Computed values

At the PBEsol (partly with r²SCAN force constants) + T-matrix and Boltzmann transport level, Zr on Zn's site in ZnInGaO4 (R3m) (ordered model, charge +2, no free-carrier scattering, 1e20 defects/cm³, averaged over directions) (remark: the same calculation in r2SCAN missed its lab check on dopants that give free carriers; the real, disordered material conducts heat much less well) shows a lattice thermal conductivity at 300 K (with only the defect's mass change) of 22.5 W/(m K).

According to ωB97M-V/SMD//B3LYP-D4, the aqueous oxidation of the Al-Sb bond of Al(OH)2(H2O)-SbH2 (a cluster model of AlSb) by H2O2 (3 further explicit waters, etchant at 1 mol/L, multistep oxidation) (remark: this method missed its lab check; the change with temperature is unreliable; the metal has fewer neighbors than in many solids, so may react far more easily than its film; the metal may hold too few waters; ωB97M-V's barriers on metals are below measured ones) has a Gibbs energy barrier at 80 °C (largest rise from the reactants or any minimum reached first) of 58.7 kJ/mol and a log10 of the Eyring rate per bond in s⁻¹ (80 °C, 1 mol/L of etchant) of 4.2.

According to r²SCAN+rVV10, an unsupported 8-cation-layer (101) slab cleaved from ferroelectric o-HfO2 (Pca21) (polar axis c, with 1 × (Cl⁻ added on the positive face and H⁺ added on the negative face) per 36 Å² cell) (remark: not checked against measurements) has a mean bond length in cation layer 1 (counted from the polarization's positive face) of 2.104 Å, a mean bond length in cation layer 2 (counted from the polarization's positive face) of 2.143 Å, a mean bond length in cation layer 3 (counted from the polarization's positive face) of 2.132 Å, a mean bond length in cation layer 4 (counted from the polarization's positive face) of 2.134 Å, a mean bond length in cation layer 5 (counted from the polarization's positive face) of 2.131 Å and a mean bond length in cation layer 6 (counted from the polarization's positive face) of 2.130 Å.

At the PBEsol on HSE06 geometries level, a substitutional Y impurity at the Al site (Y(Al)) in sapphire (Al2O3) (charge +1, spin 1/2, about C1 symmetry, nucleus: Al with 5 O at 1.79 to 2.00 Å, 2.34 Å from the atom with the most spin) (remark: the isotropic part lacks core polarization) shows an isotropic ²⁷Al hyperfine coupling a of -9.05 MHz and an axial ²⁷Al hyperfine coupling b (A∥ = a + 2b) of 0.55 MHz.